First-principles data

Q: What does RPBE//rev-vdW-DF2 give for the decomposition of N₂H₄* to NH₂NH* + H* over Ru(0001) in the presence of coadsorbed cyclopentadienyl (Cp) at 1.3 nm⁻² (A = 1.59 nm²) (remark: not checked against measurements)?
A: The ΔE_rxn (species adsorbed separately) is -0.60 eV.

Q: What does optB88-vdW//rev-vdW-DF2 give for the loss of one H atom from adsorbed CHOH to the Ni(111) surface, leaving HCO* and H* (remark: not checked against measurements)?
A: The ΔE_rxn (species adsorbed separately) is -0.54 eV.

Task: estimate the optB88-vdW//rev-vdW-DF2 result for the loss of one H atom from adsorbed CH₂C(O)CHC(CH)O to the Mo(321) surface, leaving CH₂C(O)CHC(C)O* and H* (remark: not checked against measurements).
Answer: ΔE_rxn (species adsorbed separately) -0.65 eV

Task: estimate the optB88-vdW//rev-vdW-DF2 result for the reaction Mo(NH)(OH)Cl2* → Mo(NH)Cl2* + OH* on Mo/N-terminated β-Mo2N(001) (remark: this method puts whole depositions too far uphill; the program warned about an electronic state).
Answer: ΔE_rxn (species adsorbed separately) 0.80 eV

Task: estimate the HSE06-D3(BJ)//r2SCAN+rVV10 result for the reaction AcOH → OAc* + H* (by O-H scission, opening one of the surface's Si-N bonds; AcOH = acetic acid) on (0001) surface of β-Si₃N₄ with 6.0 OH and 6.0 NH groups per square nanometre (supercell area of 1.50 nm²) (remark: not checked against measurements; the slab has a lower form).
Answer: energy change of reaction from isolated reactants to adsorbed products 0.79 eV

Task: estimate the rev-vdW-DF2//r2SCAN+rVV10 result for the reaction Hf(NMe2)4 → HfC8H24N4(H)* (in which the surface's O-H bond parts, with what it took from the surface in brackets; Hf(NMe2)4 = tetrakis(dimethylamido)hafnium) at a full inhibitor layer of hexanethiol (bound by HexSH + OH* → C6H13S* + H2O; 4.2 per nm²), less one molecule per cell, on amorphous HfO₂ with 6.7 OH/nm² (supercell area of 1.19 nm²) (remark: not checked against measurements; one patch of a glass that a learned potential made; the reference layer relaxed to a lower form).
Answer: energy change of reaction from isolated reactants to adsorbed products -0.87 eV

Task: estimate the r2SCAN+rVV10//rev-vdW-DF2 result for the loss of one H atom from adsorbed H₂O to the W(110) surface, leaving OH* and H* (remark: not checked against measurements).
Answer: ΔE_rxn (species adsorbed separately) -1.53 eV

Task: estimate the optB88-vdW//rev-vdW-DF2 result for CHCHC* → CHC* + CH* on Ni-terminated δ-Ni₂Si(100) (lattice parameters b < a < c) (remark: not checked against measurements).
Answer: ΔE_rxn (species adsorbed separately) 1.05 eV

Q: What does r2SCAN+rVV10//rev-vdW-DF2 give for the loss of one H atom from adsorbed CH₂CHCHCH₂ to the Rh(111) surface, leaving CH₂CHCHCH* and H* (remark: not checked against measurements; the slab's lower magnetic state isn't used)?
A: The ΔE_rxn (species adsorbed separately) is -0.14 eV.

Q: What does rev-vdW-DF2//r2SCAN+rVV10 give for the reaction O-H* + HfCp(NMe2)3 → O-Hf(C5H5)(NMe2)2* + HNMe2 (HfCp(NMe2)3 = (cyclopentadienyl)tris(dimethylamido)hafnium) at a full inhibitor layer of trimethoxy(propyl)silane (bound by Si(nPr)(OMe)3 + H* → SiC5H13O2* + CH4O; 2.8 per nm²) on amorphous SiO₂ with 4.1 OH/nm² (supercell area of 1.45 nm²) (remark: not checked against measurements; one patch of a glass that a learned potential made; the slab has a lower form)?
A: The net reaction energy with reactants and products at infinite separation is 1.57 eV.

Q: What does rev-vdW-DF2//r2SCAN+rVV10 give for the reaction Hf(NMe2)4 → C8H23HfN4* + H* (by C-H scission; Hf(NMe2)4 = tetrakis(dimethylamido)hafnium) at a full inhibitor layer of 3-hexyne (bound by hexyne → C6H9* + ½ H2; 2.7 per nm²) on bare Cu(111) slab (supercell area of 1.48 nm²) (remark: not checked against measurements; a product has no bond to the surface, and might desorb; the inhibitors move aside, over an unknown barrier)?
A: The energy change of reaction from isolated reactants to adsorbed products is 0.90 eV.

Q: What does optB88-vdW//rev-vdW-DF2 give for the reaction Ir(MeCp)(chd)* → Ir(cyclo[CH2CHCHCHCHCH])(MeCp)* + H* on Ir(111) (chd: 1,3-cyclohexadiene) (remark: this method puts whole depositions too far uphill)?
A: The ΔE_rxn (species adsorbed separately) is -2.60 eV.